Ga2Al2AsSb3 [P3m1], +2% biaxial strain in the (11-20) plane / PET-MAD-S 1.6 (machine-learned potential) / energy difference ΔE with respect to the unstrained lattice 7.625 meV per atom / mean in-plane stress (negative in compression) 2.152 GPa
Mg2In3GaO8 [R-3m], -3.6% biaxial strain in the (11-20) plane / r2SCAN / energy difference ΔE with respect to the unstrained lattice 27.12 meV per atom / mean in-plane stress (negative in compression) -9.922 GPa
Mg3Cd3Se5Te [P3m1], -2.4% uniaxial strain along [0001], other dimensions held / PBEsol / energy difference ΔE with respect to the unstrained lattice 3.592 meV per atom / σ_uniaxial (tensile > 0) -1.703 GPa
rock-salt InN [Fm-3m], +3% uniaxial strain along [110] / r2SCAN / energy difference ΔE with respect to the unstrained lattice 9.371 meV per atom / σ_uniaxial (tensile > 0) 7.717 GPa
YSc2AlN4 [Cmmm], +3.6% biaxial strain in the (010) plane / rSCAN / energy difference ΔE with respect to the unstrained lattice 27.27 meV per atom / mean in-plane stress (negative in compression) 9.726 GPa
NaLiCuPS4 [I-4], +1.6% biaxial strain in the (001) plane, other dimensions held / PBEsol / energy difference ΔE with respect to the unstrained lattice 3.225 meV per atom / mean in-plane stress (negative in compression) 1.617 GPa
Rb2AgRhH6 [P-3m1], -1.5% biaxial strain in the (0001) plane / r2SCAN / energy difference ΔE with respect to the unstrained lattice 1.111 meV per atom / mean in-plane stress (negative in compression) -0.754 GPa
Zr3TiO8 [P-43m], -1.6% biaxial strain in the (001) plane / r2SCAN / energy difference ΔE with respect to the unstrained lattice 7.833 meV per atom / mean in-plane stress (negative in compression) -7.377 GPa
wurtz-kesterite Ag2ZnSiS4, -1% uniaxial strain along [001] / LDA / energy difference ΔE with respect to the unstrained lattice 0.336 meV per atom / σ_uniaxial (tensile > 0) -0.540 GPa
IrO2 [P4_2/mnm], +2% uniaxial strain along [100] / SevenNet-0 (machine-learned potential) / energy difference ΔE with respect to the unstrained lattice 1.111 meV per atom / σ_uniaxial (tensile > 0) 1.638 GPa
Al7As2Sb5 [R3m], -2% uniaxial strain along [11-20] / PET-OMAD-S (machine-learned potential) / energy difference ΔE with respect to the unstrained lattice 2.669 meV per atom / σ_uniaxial (tensile > 0) -1.573 GPa
orthorhombic MgSiN2, +2.25% biaxial strain in the (100) plane / PBEsol / energy difference ΔE with respect to the unstrained lattice 11.38 meV per atom / mean in-plane stress (negative in compression) 7.455 GPa
Al2B3N5 [I-4m2], +2% biaxial strain in the (100) plane / PET-MAD-S 1.6 (machine-learned potential) / energy difference ΔE with respect to the unstrained lattice 13.33 meV per atom / mean in-plane stress (negative in compression) 13.75 GPa
CrB-type TaB, +1.6% biaxial strain in the (001) plane / MACE-MPA-0 (machine-learned potential) / energy difference ΔE with respect to the unstrained lattice 11.39 meV per atom / mean in-plane stress (negative in compression) 9.729 GPa
Zn2SiO4 phase III, +1% biaxial strain in the (010) plane / PET-OMat-S (machine-learned potential) / energy difference ΔE with respect to the unstrained lattice 1.035 meV per atom / mean in-plane stress (negative in compression) 1.297 GPa
Cu2HgBrCl2I [P1], +0.8% biaxial strain in the (001) plane / GFN1-xTB (tight binding) / energy difference ΔE with respect to the unstrained lattice 0.291 meV per atom / mean in-plane stress (negative in compression) 0.205 GPa
CrRh2 [P6_3/mmc], +2% biaxial strain in the (11-20) plane, other dimensions held / SevenNet-l3i5 (machine-learned potential) / energy difference ΔE with respect to the unstrained lattice 14.41 meV per atom / mean in-plane stress (negative in compression) 8.148 GPa
AlPS4 [I-4], +1.5% biaxial strain in the (001) plane / r2SCAN / energy difference ΔE with respect to the unstrained lattice 0.636 meV per atom / mean in-plane stress (negative in compression) 0.354 GPa
zinc-blende GaAs [F-43m], -1% biaxial strain in the (110) plane / PBEsol / energy difference ΔE with respect to the unstrained lattice 2.195 meV per atom / mean in-plane stress (negative in compression) -1.544 GPa
SrRu2O6 [P-31m], +1.6% biaxial strain in the (10-10) plane / optB88-vdW / energy difference ΔE with respect to the unstrained lattice 2.475 meV per atom / mean in-plane stress (negative in compression) 1.836 GPa
Pb4Cd2Se5Te [P-3m1], -0.75% biaxial strain in the (0001) plane / WC / energy difference ΔE with respect to the unstrained lattice 0.783 meV per atom / mean in-plane stress (negative in compression) -0.613 GPa
La4Pd2Zn2BC [I4/mmm], -1.2% uniaxial strain along [100] / PET-MAD-S 1.6 (machine-learned potential) / energy difference ΔE with respect to the unstrained lattice 0.299 meV per atom / σ_uniaxial (tensile > 0) -0.400 GPa
pyrite-type MgO2, -3% biaxial strain in the (001) plane / LAK / energy difference ΔE with respect to the unstrained lattice 19.09 meV per atom / mean in-plane stress (negative in compression) -10.67 GPa
SrCdCu4O6 [Pmm2], +3.6% biaxial strain in the (001) plane, other dimensions held / MACE-MPA-0 (machine-learned potential) / energy difference ΔE with respect to the unstrained lattice 27.60 meV per atom / mean in-plane stress (negative in compression) 8.909 GPa